Simulation summary

| crystal | space group | case | functional | result |
|---|---|---|---|---|
| Rb₃CdSn₄ | No. 59 | 119Sn nuclear gamma resonance (NGR) spectrum | DFT (r2SCAN) | site-averaged isomer shift δIS (CaSnO₃ or SnO₂ reference) 2.35 mm/s |
| NaCuThSe₃ | No. 63 | - | r²SCAN+rVV10 shifted to the HSE06 gap | refractive index n (λ → ∞) 2.56; electronic dielectric constant 6.55; n(589 nm) 2.78; double refraction at long wavelengths 0.178; 589 nm birefringence 0.223; energy at which direct absorption first reaches 1 per micrometre 2.71 eV |
| Rb₂UBr₄Cl₂ | No. 12 | - | r²SCAN+U | Js 0.074 T |
| MgGa2TeSe6 | C2/c | - | r²SCAN+rVV10 | formation energy -0.58 eV atom⁻¹ |
| ScHfPd₄Si₂ | No. 38 | - | DFT (r2SCAN) | interband part of Im ε(ω) at a photon energy of 3 eV 13; interband part of Im ε(ω) at a photon energy of 5 eV 7.7 |
| C₅H₁₂MnN₂O₉ | No. 2 | - | r²SCAN+U+rVV10 | magnetic moment 0.00 μB/atom |
| FeIrSi | No. 62 | - | DFT (r2SCAN) | Js 0.85 T; degree of spin polarisation at the Fermi energy -55 % |
| UMo₆S₈ | No. 148 | - | DFT (r2SCAN) | U atomic magnetic moment μ(U) 2.40 Bohr magnetons; Mo atomic magnetic moment μ(Mo) -0.04 Bohr magnetons |
| Y₅Co₁₉ | No. 166 | - | DFT (r2SCAN) | magnetic moment 1.19 μB/atom |
| Pt₂Ag₅ | No. 12 | - | DFT (r2SCAN) | average Bader volume of Pt 18.7 Å3; average Bader volume of Ag 15.7 Å3 |
| Rb₇AuO₂I₂ | No. 44 | - | r²SCAN+rVV10 | E_above_hull 103 meV/atom; E_coh 2.62 eV atom⁻¹; theoretical density 3.85 g/cm^3; formation energy with SOC -1.088 eV atom⁻¹ |
| Tl₂MoBr₄Cl₂ | No. 12 | - | r²SCAN+U+rVV10 | occupied Br 4p band center relative to the valence band maximum -1.90 eV; 3p orbital population per Cl atom (occupied states) 5.4; occupied Cl 3p band center relative to the valence band maximum -2.60 eV |